DFT results

- Ni₂CoFe₂ (I4/mmm, no. 139), substitutional Ga on the Ni site, site fraction 1/10: DFT (PBEsol) density of electronic states g(E) within roughly 0.4 eV on either side of the Fermi level 1.107 states/eV per atom, spin polarisation of the electronic states near the Fermi level -23.25 %, total spin moment m_s of the cell 35.88 μ_B, largest atomic spin magnetic moment 2.443 μ_B